crystal, symmetry, case, theory, result
walstromite (BaCa2Si3O9), -, -, DFT-HSE06, computed band gap 6.58 eV
SrCoRuO5, P21/c, temperature: 300, Boltzmann equation in r²SCAN+U, "mean width of the phonons, as a share of their frequency, at 300 K by the Boltzmann equation in r2SCAN+U 1.71 %; share of the lattice thermal conductivity that is tunnelling between modes at 300 K by the Boltzmann equation in r2SCAN+U 8.02 %"